DFT results

With HSE06 on r2SCAN geometries, we obtain for an O vacancy holding one H (charge 0; as H on metal; the missing O was bonded to 2 In and 2 Zn; nearest metals Zn at 1.9 Å, In at 2.0 Å, In at 2.0 Å, Zn at 2.3 Å and Zn at 3.1 Å) in non-crystalline In–Ga–Zn oxide with [In]:[Ga]:[Zn] = 5:1:6 (remark: not checked against measurements; a learned potential made the glass; it may ionize in a larger cell; this form is never the stable one in HSE06) an rms width of the whole ESR spectrum from In, Ga and H hyperfine coupling of 273.5 mT, an rms width of the whole ESR spectrum from In, Ga and H hyperfine coupling with the dominant nucleus omitted of 36.0 mT and a spin participation ratio (as a fraction of a cell of about 160 atoms) of 0.060.
Calculations on an O vacancy (charge +1) in amorphous InGaZnO4 of low density (4.75 g/cm³) with HSE06 on r2SCAN geometries (remark: not checked against measurements; a learned potential made the glass; such forms are almost never the stable ones; some sites may ionize in a larger cell) yield a σ of the entire EPR pattern (In, Ga and H hfs), avg. of 33 sites of 302.5 mT, a second-moment width √M2 of the whole EPR spectrum from In, Ga and H hyperfine couplings (lowest of 33 sites) of 53.1 mT, an rms width of the whole ESR spectrum from In, Ga and H hyperfine splittings (largest of 33 sites) of 738.4 mT and a site-to-site variability (1σ) of the overall EPR envelope width, taken as a standard deviation, from In, Ga and H hyperfine structure (33 sites) of 183.8 mT.
With LAK on r2SCAN geometries, we obtain for an O vacancy with one H 2.7 Å away (charge 0; as H on metal; the missing O was bonded to 1 In, 1 Ga and 2 Zn; the metals nearest to the vacant site are Ga at 1.7 Å, In at 2.0 Å, Zn at 2.8 Å, Zn at 3.0 Å and Zn at 3.0 Å) in non-crystalline In–Ga–Zn oxide with [In]:[Ga]:[Zn] = 3:1:2 (remark: not checked against measurements; a learned potential made the glass; it may ionize in a larger cell; this form is never the stable one in HSE06) an rms width of the whole ESR spectrum from In, Ga and H hyperfine coupling of 88.0 mT, an rms width of the whole ESR spectrum from In, Ga and H hyperfine coupling with the dominant nucleus omitted of 45.5 mT and a spin participation ratio (as a fraction of a cell of about 170 atoms) of 0.043.
Calculations on an O vacancy holding one H (charge 0; as H on metal; the missing O was bonded to 2 In and 1 Zn; nearest metals Zn at 1.9 Å, In at 1.9 Å, In at 2.9 Å, In at 2.9 Å and Ga at 3.2 Å) in amorphous In-Ga-Zn oxide (In:Ga:Zn = 4:2:3) with LAK on r2SCAN geometries (remark: not checked against measurements; a learned potential made the glass; this form is never the stable one in HSE06) yield an rms width of the whole ESR spectrum from In, Ga and H hyperfine coupling of 292.1 mT, an rms width of the whole ESR spectrum from In, Ga and H hyperfine coupling with the dominant nucleus omitted of 11.1 mT and a spin participation ratio (as a fraction of a cell of about 170 atoms) of 0.048.